DFT results

We ran r²SCAN+rVV10 on P-3m1 Ni2In3(01-11) on Pnnm NiSb2(101) and found that its work per unit area to separate the interface into two free surfaces is 1.47 J/m2, its minimum interfacial distance is 2.50 Å and its junction contact potential is -0.482 eV.

When a film of WB(001) (I41/amd) on Ti6O(10-10) (P-31c) is calculated with r²SCAN+rVV10, the work per unit area to separate the interface into two free surfaces is 4.41 J/m2, the minimum interfacial distance is 2.13 Å and the junction contact potential is 1.48 eV.

When 1L-GaGeTe/1L-WSeTe is calculated with r²SCAN+rVV10 with HSE06 band edges, the CBM of GaGeTe relative to WSeTe is -0.544 eV.

We ran r²SCAN+rVV10 with HSE06 band edges on the CuNbO3(110) (C2/m)/LuVO4(100) (I41/amd) heterojunction and found that its VBM of CuNbO3 relative to LuVO4 is 2.36 eV and its CBM of CuNbO3 relative to LuVO4 is 0.180 eV.

When a Pt3Cd gate on a-Al2O3 is calculated with r²SCAN (remark: a learned potential made the glass), the vacuum work function of the separated metal slab is 4.45 eV and the rigid work of separation is 1.25 J/m2.

We ran r²SCAN+rVV10 on a film of V2C(110) (Pbcn) on Mo(110) (Im-3m), lattice match 3 and found that its work per unit area to separate the interface into two free surfaces is 5.08 J/m2, its minimum interfacial distance is 2.32 Å and its junction contact potential is -0.798 eV.

When a film of YSi2(001) (I41/amd) on ZnSnP2(100) (I-42d) is calculated with r²SCAN+rVV10 (remark: this method failed a lab check: work of separation), the work per unit area to separate the interface into two free surfaces is 1.56 J/m2.

When the La2O3(110) (Ia-3)/ZnGa2O4(110) (Fd-3m) heterojunction is calculated with r²SCAN+rVV10 with HSE06 band edges, the VBM of La2O3 relative to ZnGa2O4 is 1.14 eV and the CBM of La2O3 relative to ZnGa2O4 is 1.63 eV.